Simulation summary

Within r²SCAN, Sn-on-Zn substitutional defect near the amorphous Al2O3/amorphous InGaZn4O7 heterointerface (2.7 Å into the amorphous InGaZn4O7 from interface 2, at a site bonded to 4 O, Fermi level at the VBM of amorphous InGaZn4O7, against grey Sn and hcp Zn) (remark: one site in one model; not converged with the cell's size; not checked against measurements) is found to have an E^f (q = 0) of 1.21 eV. the product-complex minimum on the gas-phase potential energy surface for the protolysis Rh(CH2CHCH2)3 + CH3CH2OH → Rh(CH2CHCH2)2(CH3CH2O) + CH3CHCH2 (spin singlet) was studied in PW6B95-D3(BJ)//ωB97X-D3(BJ) (remark: not checked against measurements), where its enthalpy relative to the separated reactants at 298 K equals -6.7 kJ/mol. The band of the bend of CH bonded to two C and Hf (mixed with the C-C stretch of CH bonded to two C and Hf; the highest in wavenumber of 6 such; 4 modes per cell) at the reacting site after the step O-H* + HfCp2Me2 → O-Hf(C5H5)2Me* + CH4 on α-cristobalite SiO2(101) with 4.9 single silanols per nm² (1.6 nm² cell) was studied in GGA-PBEsol (remark: not checked against measurements; the product may have lower forms; rough, from few k-points), where its IR intensity per cell summed over both in-plane directions equals 11 km/mol. Within r²SCAN, heavily tellurium-doped β-Ga2O3 (C2/m) with dopants occupying 4.17% of the gallium sites (1.6×10²¹ atoms/cm³) (neutral impurity under periodic boundary conditions, site surrounded by 6 O, site-symmetry group m (Cs), cell held at the undoped r2SCAN lattice, without spin-orbit coupling) (remark: not checked against measurements; another form is close in energy, and other methods may prefer it) is found to have a doping-induced valence band edge shift (aligned at the host cores) of -0.032 eV, a retained spectral weight at the valence band maximum (VBM) of 93 %, a VBM weight on Te of 0.1 % and a spin splitting at the top of the valence band (E_minority − E_majority) of 0.013 eV.